Simulation summary

Calculations on a complex of one oxygen vacancy and 2 hydrogen atoms near the interface of Al2O3 on GaN(0001) (Al2O3/GaN interface #1 (Ga-polar, (0001)), 1.1 Å on the amorphous Al2O3 side) with HSE06 (remark: one site in one model; shallow levels aren't counted; the passivant doesn't stay bonded at the defect; includes a wider rearrangement of the stack) yield a stable charge with the Fermi level at the VBM of GaN of 4 e and a stable charge with the Fermi level at the CBM of GaN of 0.00 e.

Calculations on an H atom (neighbours In at 2.02 Å (which has 5 O), In at 2.11 Å (4 O); nearest O at 2.67 and 2.74 Å) at an O vacancy holding one H (charge -1; as H on metal; the missing O was bonded to 4 In; nearest metals In at 2.2 Å, In at 2.3 Å, In at 2.5 Å, In at 2.6 Å and Ga at 3.5 Å) in amorphous phase of In-Ga-Zn-O with 3:1:1 cation stoichiometry with LAK on r2SCAN geometries (remark: such values missed their lab check, which had only other elements; a learned potential made the glass; it may ionize in a larger cell; metals trap two of the electrons, and in HSE06 such forms are almost never as stable as charge +1) yield a quadrupole coupling C_Q of ²H of -0.022 MHz and a field-gradient asymmetry η of 0.81.